Calculated properties

We ran binary-encounter-Bethe (BEB) theory on G0W0 levels//ωB97X-D3(BJ) on gaseous GaH2(hmds) (name: (bis(trimethylsilyl)amido)dihydridogallium) (remark: not checked against measurements) and found that its electron-impact ionization rate coefficient (Maxwellian electrons, kT = 2 eV) is 7.3e-16 m³/s, its electron-impact ionization rate coefficient (Maxwellian electrons, kT = 3 eV) is 6.4e-15 m³/s, its electron-impact ionization rate coefficient (Maxwellian electrons, kT = 5 eV) is 4.3e-14 m³/s and its electron-impact ionization rate coefficient (Maxwellian electrons, kT = 10 eV) is 2.3e-13 m³/s.
When gaseous Ru(acac)(CO) (name: (acetylacetonato)(carbonyl)ruthenium) is calculated with binary-encounter-Bethe (BEB) theory on Hartree-Fock orbitals with an ωB97M-V threshold (remark: not checked against measurements), the electron-impact ionization rate coefficient (Maxwellian electrons, kT = 2 eV) is 8.1e-16 m³/s.
We ran binary-encounter-Bethe (BEB) theory on G0W0 levels//ωB97X-D3(BJ) on gaseous GaH3(PH3) (name: trihydrido(phosphine)gallium) (remark: not checked against measurements) and found that its electron-impact ionization rate coefficient (Maxwellian electrons, kT = 2 eV) is 2.9e-16 m³/s, its electron-impact ionization rate coefficient (Maxwellian electrons, kT = 3 eV) is 2.4e-15 m³/s, its electron-impact ionization rate coefficient (Maxwellian electrons, kT = 5 eV) is 1.5e-14 m³/s and its electron-impact ionization rate coefficient (Maxwellian electrons, kT = 10 eV) is 7.3e-14 m³/s.
We ran binary-encounter-Bethe (BEB) theory on G0W0 levels//ωB97X-D3(BJ) on gaseous Fe(CO)2 (name: dicarbonyliron) (remark: not checked against measurements) and found that its electron-impact ionization rate coefficient (Maxwellian electrons, kT = 2 eV) is 7.9e-16 m³/s, its electron-impact ionization rate coefficient (Maxwellian electrons, kT = 3 eV) is 3.8e-15 m³/s, its electron-impact ionization rate coefficient (Maxwellian electrons, kT = 5 eV) is 1.7e-14 m³/s and its electron-impact ionization rate coefficient (Maxwellian electrons, kT = 10 eV) is 7.4e-14 m³/s.
When gaseous SiF2(NH2)2 (name: diaminodifluorosilane) is calculated with binary-encounter-Bethe (BEB) theory on G0W0 levels//ωB97X-D3(BJ) (remark: not checked against measurements), the electron-impact ionization rate coefficient (Maxwellian electrons, kT = 2 eV) is 1.2e-16 m³/s, the electron-impact ionization rate coefficient (Maxwellian electrons, kT = 3 eV) is 1.1e-15 m³/s, the electron-impact ionization rate coefficient (Maxwellian electrons, kT = 5 eV) is 8.7e-15 m³/s and the electron-impact ionization rate coefficient (Maxwellian electrons, kT = 10 eV) is 5.4e-14 m³/s.
When gaseous NiF3 (name: nickel trifluoride) is calculated with binary-encounter-Bethe (BEB) theory on Hartree-Fock orbitals with an ωB97M-V threshold (remark: not checked against measurements; its ionization threshold is unsure), the electron-impact ionization rate coefficient (Maxwellian electrons, kT = 2 eV) is 9.5e-18 m³/s and the electron-impact ionization rate coefficient (Maxwellian electrons, kT = 3 eV) is 1.7e-16 m³/s.
When gaseous Ru(PF3)4 (name: tetrakis(trifluorophosphine)ruthenium) is calculated with binary-encounter-Bethe (BEB) theory on G0W0 levels//ωB97X-D3(BJ) (remark: not checked against measurements), the electron-impact ionization rate coefficient (Maxwellian electrons, kT = 2 eV) is 5.5e-16 m³/s, the electron-impact ionization rate coefficient (Maxwellian electrons, kT = 3 eV) is 4e-15 m³/s, the electron-impact ionization rate coefficient (Maxwellian electrons, kT = 5 eV) is 2.6e-14 m³/s and the electron-impact ionization rate coefficient (Maxwellian electrons, kT = 10 eV) is 1.5e-13 m³/s.
When gaseous SiMe2Br2 (name: dibromodimethylsilane) is calculated with binary-encounter-Bethe (BEB) theory on G0W0 levels//ωB97X-D3(BJ) (remark: not checked against measurements), the electron-impact ionization rate coefficient (Maxwellian electrons, kT = 2 eV) is 4.5e-16 m³/s, the electron-impact ionization rate coefficient (Maxwellian electrons, kT = 3 eV) is 4e-15 m³/s, the electron-impact ionization rate coefficient (Maxwellian electrons, kT = 5 eV) is 2.7e-14 m³/s and the electron-impact ionization rate coefficient (Maxwellian electrons, kT = 10 eV) is 1.4e-13 m³/s.
When gaseous ReF6 (name: rhenium hexafluoride) is calculated with binary-encounter-Bethe (BEB) theory on G0W0 levels//ωB97X-D3(BJ) (remark: not checked against measurements), the electron-impact ionization rate coefficient (Maxwellian electrons, kT = 2 eV) is 3.1e-17 m³/s, the electron-impact ionization rate coefficient (Maxwellian electrons, kT = 3 eV) is 4.7e-16 m³/s, the electron-impact ionization rate coefficient (Maxwellian electrons, kT = 5 eV) is 5.4e-15 m³/s and the electron-impact ionization rate coefficient (Maxwellian electrons, kT = 10 eV) is 4.4e-14 m³/s.
We ran binary-encounter-Bethe (BEB) theory on G0W0 levels//ωB97X-D3(BJ) on gaseous NH2Cl (name: chloroamine) (remark: not checked against measurements) and found that its electron-impact ionization rate coefficient (Maxwellian electrons, kT = 2 eV) is 1.3e-16 m³/s, its electron-impact ionization rate coefficient (Maxwellian electrons, kT = 3 eV) is 1.1e-15 m³/s, its electron-impact ionization rate coefficient (Maxwellian electrons, kT = 5 eV) is 7.8e-15 m³/s and its electron-impact ionization rate coefficient (Maxwellian electrons, kT = 10 eV) is 4.2e-14 m³/s.
When gaseous CH2NHMe (name: methylaminomethyl radical) is calculated with binary-encounter-Bethe (BEB) theory on G0W0 levels//ωB97X-D3(BJ) (remark: not checked against measurements), the electron-impact ionization rate coefficient (Maxwellian electrons, kT = 2 eV) is 5.7e-16 m³/s, the electron-impact ionization rate coefficient (Maxwellian electrons, kT = 3 eV) is 2.9e-15 m³/s, the electron-impact ionization rate coefficient (Maxwellian electrons, kT = 5 eV) is 1.4e-14 m³/s and the electron-impact ionization rate coefficient (Maxwellian electrons, kT = 10 eV) is 6.3e-14 m³/s.
We ran binary-encounter-Bethe (BEB) theory on G0W0 levels//ωB97X-D3(BJ) on gaseous FeO2 (name: iron dioxide) (remark: not checked against measurements; a ground state's spin is unsure) and found that its electron-impact ionization rate coefficient (Maxwellian electrons, kT = 2 eV) is 1.1e-16 m³/s, its electron-impact ionization rate coefficient (Maxwellian electrons, kT = 3 eV) is 1e-15 m³/s, its electron-impact ionization rate coefficient (Maxwellian electrons, kT = 5 eV) is 7.4e-15 m³/s and its electron-impact ionization rate coefficient (Maxwellian electrons, kT = 10 eV) is 4.1e-14 m³/s.
When gaseous W(C6H6)(CO)2 (name: (benzene)dicarbonyltungsten) is calculated with binary-encounter-Bethe (BEB) theory on G0W0 levels//ωB97X-D3(BJ) (remark: not checked against measurements), the electron-impact ionization rate coefficient (Maxwellian electrons, kT = 2 eV) is 2.5e-15 m³/s, the electron-impact ionization rate coefficient (Maxwellian electrons, kT = 3 eV) is 1.2e-14 m³/s, the electron-impact ionization rate coefficient (Maxwellian electrons, kT = 5 eV) is 5.4e-14 m³/s and the electron-impact ionization rate coefficient (Maxwellian electrons, kT = 10 eV) is 2.2e-13 m³/s.
We ran binary-encounter-Bethe (BEB) theory on Hartree-Fock orbitals with an ωB97M-V threshold on gaseous AlMe(OMe)2 (name: dimethoxo(methyl)aluminium) (remark: not checked against measurements) and found that its electron-impact ionization rate coefficient (Maxwellian electrons, kT = 2 eV) is 2e-16 m³/s and its electron-impact ionization rate coefficient (Maxwellian electrons, kT = 3 eV) is 2e-15 m³/s.
When gaseous Co(CO)2(NO) (name: dicarbonyl(nitrosyl)cobalt) is calculated with binary-encounter-Bethe (BEB) theory on Hartree-Fock orbitals with an ωB97M-V threshold (remark: not checked against measurements; its ionization threshold is unsure; spin-contaminated), the electron-impact ionization rate coefficient (Maxwellian electrons, kT = 2 eV) is 4.8e-16 m³/s, the electron-impact ionization rate coefficient (Maxwellian electrons, kT = 3 eV) is 2.6e-15 m³/s, the electron-impact ionization rate coefficient (Maxwellian electrons, kT = 5 eV) is 1.3e-14 m³/s and the electron-impact ionization rate coefficient (Maxwellian electrons, kT = 10 eV) is 6.2e-14 m³/s.
When gaseous Cu(acac)(SMe2) (name: (acetylacetonato)(dimethyl sulfide)copper) is calculated with binary-encounter-Bethe (BEB) theory on Hartree-Fock orbitals with an ωB97M-V threshold (remark: not checked against measurements; its ionization threshold is unsure), the electron-impact ionization rate coefficient (Maxwellian electrons, kT = 2 eV) is 7.8e-16 m³/s.